First-principles data

| Compound | Symmetry | Case | Functional | Remark | net magnetization [μ_B/atom] |
|---|---|---|---|---|---|
| V2MnPd6 | C2/m | - | LDA (VWN) | - | 0.4 |
| IrRhCoNi | R3m | - | r²SCAN | - | 0.8 |
| Co2Mn | No. 63 | (010) slab, 12.7 Å film | mBEEF | doubtful | 2.2 |
| BaLaO8RuSr2Zn | No. 38 | - | GGA-PBEsol | - | 0.2 |
| CoMnO4 | No. 12 | - | HSE06+D3(BJ) | - | 0.7 |
| Fe5Pd2Pt3 | No. 123 | (101) slab, 10.6 Å film | HSE | - | 1.8 |
| MnRh2Se6 | No. 2 | - | GGA-PBEsol | - | 0.2 |
| Ti3Pd2 | P4/mmm | - | r²SCAN | - | 0.2 |
| Ni5Si | - | (010) slab, about 11 Å thick, with Pt for the outermost Ni | DFT-LDA | - | 0.0 |
| MoSn2O6 | P42/mnm | (001) surface, 4.9 Å film | GGA-PBEsol | - | 0.0 |
| Co8RhTi3 | No. 10 | - | GGA-PBEsol | doubtful: two programs disagree under PBEsol | 0.1 |
| zircon-type CrO4Y | - | (110) slab, 7.5 Å film | GGA-PBEsol | - | 0.2 |